DFT results

According to HSE06 on r2SCAN geometries, an O atom (bonded to 3 In at 2.04 to 2.13 Å) in InGaZnO4 (amorphous, low density, 4.75 g/cm³) (defect-free, melt-quenched sample 1) (remark: such values missed their lab check; a learned potential made the glass) has a C_Q (e²qQ/h) of ¹⁷O of 5.87 MHz.